Simulation summary

When gaseous TeBr(NH2) (name: amidobromotellurium) is calculated with binary-encounter-Bethe (BEB) theory on G0W0 levels//ωB97X-D3(BJ) (remark: not checked against measurements), the total cross section for ionization by electron impact at 70 eV is 12.6 Å², the total cross section for ionization by electron impact at 100 eV is 11.7 Å², the total cross section for ionization by electron impact at 200 eV is 8.71 Å², the total cross section for ionization by electron impact at 500 eV is 4.86 Å² and the total cross section for ionization by electron impact at 1000 eV is 2.89 Å².
We ran RPBE//rev-vdW-DF2 on the reaction Ru(dmbd)(CO)3* → Ru(CO)3* + dmbd* on Ru(0001) precovered with 7.5 CO per nm² (1.59 nm² cell, dmbd: 2,3-dimethylbutadiene) (remark: the clean surface's value is doubtful; DFT didn't follow the whole path; an earlier saddle may be higher) and found that its E_TS(covered) − E_TS(clean), both relative to the gas phase is 4.24 eV.
When an O atom (bonded to 2 In and 2 Ga; 3.01 Å from the defect) at interstitial H (charge -1; as a hydroxyl; nearest metals Ga at 2.4 Å, Ga at 2.5 Å, In at 2.6 Å, Ga at 2.7 Å and In at 2.9 Å) in amorphous In-Ga-Zn oxide (In:Ga:Zn = 2:3:1) is calculated with LAK on r²SCAN geometries (remark: such values missed their lab check; a learned potential made the glass; it may ionize in a larger cell; metals trap two of the electrons, and in HSE06 such forms are almost never as stable as charge +1), the ¹⁷O NMR quadrupolar coupling parameter C_Q is 3.20 MHz.
When O_i near the interfaces of Hf0.5Zr0.5O2 with a SiO2 interlayer on Si(001) (depth 0.9 Å in a-SiO2 from interface 1, top Si(001) face/SiO2, binds to 2 Si in charge state +1 and to 2 Si in charge state -2) is calculated with r2SCAN meta-GGA (remark: one site in one model; shallow levels aren't counted; the defect moves or rebonds away from this site; its depth differs with its charge), the thermodynamically stable charge state across the entire band gap of Si is -2 e.
We ran r²SCAN+rVV10 on the reaction Br(surface) + 1/2 F2(g) → F(surface) + 1/2 Br2(g) on Si(100)-(2×1):Br (one Br on each dimer atom) with 0.8 Br per nm² replaced by F (A = 1.18 nm² per surface cell) (remark: this method missed its lab check on metals) and found that its mean energy change of the reaction on going from zero to this coverage is -2.46 eV.
We ran RPBE on RuO2 (#136) (rutile-type lattice, shear plane (110), shear direction [001], with relaxation of all other stresses) (remark: the same calculation in r2SCAN missed its lab check; in r2SCAN an instability sets in before the peak; the crystal gives way abruptly) and found that its ideal shear strength (ISS) taken as the first peak in true stress is 23.7 GPa.
We ran HSE06 hybrid DFT on the Mg-Si pair (Mg(B)–Si(B)) in zinc-blende BN (lowest-energy structure taken separately for each charge) (remark: not checked against measurements) and found that its (+/0) thermodynamic transition level above the valence band edge is 0.11 eV, its pressure coefficient of the (+1/0) charge transition level with respect to the valence band edge is 0 meV/GPa and its rate of change with pressure of E_C − E_T for the (+1/0) level is 3 meV/GPa.
We ran r²SCAN ΔSCF on Al on Zr's site next to Ga on Hf's site in HfZrO4 (Pc) (polar orthorhombic phase, Hf and Zr in alternate (001) planes, charge -2, atom: Ga with 5 O at 1.90 to 2.13 Å, part of the defect) (remark: such values missed their lab check, which had only other elements) and found that its Ga 2p BE shift referenced to the gallium-on-hafnium defect with charge -1 is -0.08 eV, its initial-state Ga 2p binding-energy shift with respect to the Ga_Hf defect with charge -1 is -0.09 eV and its final-state contribution to the Ga 2p core-level shift relative to Ga on the Hf site in charge state -1 is 0.01 eV.
When an O atom (in C5H2F5O2; bonded to C, and to Al of the surface; accepting an H bond from O) of reacted hexafluoroacetylacetone (enol) (split into C5H2F5O2 (on Al and N) and F (on Al)) on pristine AlN(10-10) (adsorbate coverage of 1.08 per nm²) is calculated with PBEsol ΔSCF on r²SCAN+rVV10 geometries (remark: its lab check passed, but had no case like this; other products may be lower), the O 1s binding energy (referenced to the vacuum level of the adsorbate-free surface, calibrated to one measured line) is 536.97 eV.
When Mg at the coincidence boundary between Cu (111) and hexagonal wurtzite AlN (000-1) terminated by N (one solute atom per 0.72 nm², with AlN strained -2.2% and -2.2% to fit a 13:9 surface-cell match at 13.9° rotation) is calculated with DFT (PBEsol) (remark: not checked against measurements; an idealized interface, with no sites tried inside the AlN; the cell's two interfaces act on each other across the thin layer), the solute binding energy at the most stable site relative to a substitutional site in bulk Cu, negative if bound is -1.88 eV.
When an O atom (neighbours Ga at 1.82 Å (which has 4 O), Ga at 1.85 Å (4 O), In at 2.30 Å (4 O); 3.62 Å from the defect) at an O vacancy (charge 0; the missing O was bonded to 1 In and 3 Ga; nearest metals Ga at 1.4 Å, In at 2.0 Å, Ga at 2.3 Å, Ga at 2.6 Å and Ga at 3.5 Å) in amorphous InGaZnO_x (In/Ga/Zn molar ratio 1/2/1) (spectrum broadened by 1 eV, photon energies calibrated using the experimental ZnO peak) is calculated with r²SCAN with half a core hole (remark: not checked against measurements; a learned potential made the glass), the O K-edge absorption cross section at the 1st of 4 peaks is 0.79 Mb, the σ_peak (O K-edge, 2nd of 4 peaks) is 0.99 Mb, the O K-edge absorption cross section at the 3rd of 4 peaks is 0.92 Mb and the cross section at the 4th of 4 maxima in the O K-edge XANES is 0.46 Mb.
We ran r2SCAN meta-GGA on P-4m2 Si3Ge with 2.5×10²⁰ Ga atoms/cm³ occupying 0.694% of the Si positions (ordered alloy, periodic neutral dopants, site beside 2 Si and 2 Ge, undoped r2SCAN lattice, site symmetry mm2, no SOC) (remark: not checked against measurements; another form is close in energy, and other methods may prefer it) and found that its hole Fermi energy measured down from the top of the valence band is 0.155 eV and its E_C − E_F is 0.667 eV.
We ran transition-state theory on RPBE with r²SCAN+rVV10's prefactor on a single Fe atom adsorbed on Ir(100) (remark: the same calculation in r2SCAN+rVV10 missed its lab check on barriers) and found that its rate constant k_hop(25 °C) per path, easiest direction is 0.0011 s⁻¹, its rate constant k_hop(100 °C) per path, easiest direction is 1.5 s⁻¹, its rate constant k_hop(250 °C) per path, easiest direction is 5500 s⁻¹ and its rate constant k_hop(400 °C) per path, easiest direction is 530000 s⁻¹.
When gaseous Fe(C6H6) (name: (benzene)iron) is calculated with binary-encounter-Bethe (BEB) theory on G0W0 levels//ωB97X-D3(BJ) (remark: not checked against measurements; spin-contaminated), the Maxwellian electron-impact ionization rate coefficient at T_e = 2 eV is 2e-15 m³/s, the Maxwellian electron-impact ionization rate coefficient at T_e = 3 eV is 9.2e-15 m³/s, the Maxwellian electron-impact ionization rate coefficient at T_e = 5 eV is 4e-14 m³/s and the Maxwellian electron-impact ionization rate coefficient at T_e = 10 eV is 1.6e-13 m³/s.
When dissociation of adsorbed AlH(CH3)2 into Al(CH3)2* and H* on the Al/Ni-terminated (110) surface of NiAl at an EtCp precoverage of 3.0 nm⁻² (lateral cell area: 1.64 nm²) is calculated with rev-vdW-DF2 (remark: the layer rearranges into a higher form than its reference, and a lower one may exist), the Al-H bond length in the transition state (breaking bond) is 2.81 Å, the transition-state imaginary-mode wavenumber with immobile slab atoms, sign dropped is 267 1/cm, the net charge on the adsorbate at the saddle point (Bader partitioning) is 0.05 e and the zero-point vibrational energy correction to the forward reaction barrier is -0.06 eV.
When a C atom (in CH3; bonded to 3 H, and to Si of the surface) of reacted InMe3 (split into CH3In (on Co and Si), CH3 (on Co and Si) and CH3 (on Si)) on pristine CoSi2(111) terminated by a complete Si–Co–Si triple layer (adsorbate coverage of 0.91 per nm²) is calculated with PBEsol ΔSCF on r²SCAN+rVV10 geometries (remark: its lab check passed, but had no case like this; other products may be lower), the C 1s BE (vs. E_F, one-point calibration to experiment) is 283.54 eV.
We ran r2SCAN meta-GGA on Cl trapped at a vacancy of Ti in Ti2N (#136) (Cl coordinated by 5 Ti and 4 N, vacancy formation energy included, Cl referenced to Cl2 gas and removed Ti to elemental Ti) (remark: not checked against measurements) and found that its energy of solution ΔE_sol (ZPE not included) is 2.87 eV and its ZPE-corrected solution energy is 2.90 eV.
When the reaction SiI3N(C(CH3)(NCH(CH3)2))(CH(CH3)2)* → iPr-amd* + SiI3* on Ni/Si-terminated NiSi(010) (axes b < a < c) (iPr-amd: N,N'-diisopropylacetamidinate) is calculated with harmonic transition-state theory on optB88-vdW//rev-vdW-DF2 (remark: the same calculation in rev-vdW-DF2 missed its lab check on barriers; the surface itself rearranges; a lower, chelated state may have been missed; a lower path, on which other bonds change too, may exist; only an estimate, as no saddle converged; further bonds break past the saddle), the log10 k_fwd (s⁻¹) at 200 °C is 5.0, the log10 k_fwd (s⁻¹) at 300 °C is 6.2 and the log10 k_fwd (s⁻¹) at 400 °C is 7.1.
We ran RPBE//rev-vdW-DF2 on Rh(CH2CHCH2)(CO)2* → Rh(CO)2* + CH2CHCH2* on CO/Rh(111) (CO precoverage = 7.9 nm⁻²) (lateral cell area: 1.01 nm²) (remark: the barrier may be too high, as the path starts above the reactants' lowest state; the layer rearranges into a higher form than its reference, and a lower one may exist; a lower path may have been missed; the reactant is unbound in this method, so this means little) and found that its activation energy (E_a) relative to the adsorbed reactant state is 1.37 eV.
We ran HISS on interstitial oxygen near the 4H-SiC(11-20)/SiO2 interface (d = 0.8 Å from interface 2 into a-SiO2, bonding: 3 Si (q = +2), 2 Si (q = -2)) (remark: one site in one model; shallow levels aren't counted; includes a wider rearrangement of the stack; involves a charge that breaks a bond of the interface's own; probably a metastable form; the defect moves or rebonds away from this site; its depth differs with its charge) and found that its q(E_F = E_VBM), 4H-SiC is 2 e.
When the reaction CH2N* → HCN* + H* on Al-terminated θ-CuAl2(001) precovered with 8.2 N per nm² (1.46 nm² cell) is calculated with rev-vdW-DF2 (remark: not checked against measurements; the surface itself rearranges; the layer rearranges into a higher form than its reference, and a lower one may exist; the layer rearranges into a lower form than its reference; the layer has a lower arrangement that the search missed; the search may have missed a lower arrangement of the layer; may include a further rebuilding of the surface), the ΔE_rxn (species adsorbed separately) is 0.62 eV.
We ran ωB97X-D3(BJ) on the product complex of the gas-phase protolysis Sc(Me-amd)3 + HI → Sc(Me-amd)2I + HMe-amd (singlet; HMe-amd: N,N'-dimethylacetamidine, Me-amd: N,N'-dimethylacetamidinate) and found that its entropy minus the summed entropies of the isolated reactants, all at 1 bar and 298 K is -158.9 J/(mol K) and its q_Hirshfeld (first reactant fragment) is 0.21 e.
When a silicon dangling bond with one oxygen and two silicon neighbors close to the interface of a HfO2/SiO2 bilayer on Si(001) (model 2) (0.5 Å into the Si from interface 1, the upper (001) face of Si against SiO2, total charge 0, reaction: Si• + HCl → Si-Cl + H) is calculated with LC-ωPBE (remark: one path at one site in one model; not checked against measurements), the initial-state energy relative to the isolated neutral dangling bond and gas-phase HCl is 0.01 eV, the energy at the top of the minimum-energy path relative to the unreacted neutral dangling bond and isolated HCl is 0.81 eV, the energy of the reaction-path end point relative to the neutral dangling bond and HCl at infinite separation is 0.01 eV and the reaction energy ΔE_r with non-interacting reactants and non-interacting products is -0.06 eV.
We ran PBEsol ΔSCF on r²SCAN+rVV10 geometries on a Cl atom (in Cl3In; bonded to In, and to Si of the surface) of reacted InCl3 (inserted into a surface Ge-Si bond) on Si0.5Ge0.5(100)-(2×1), with one H on each dimer atom (coverage 0.82 per nm²) (remark: not checked against measurements; one random arrangement of the alloy; other products may be lower) and found that its Cl 2p3/2 BE shift (reference: Cl attached to In in InCl3 vapor) is -1.69 eV.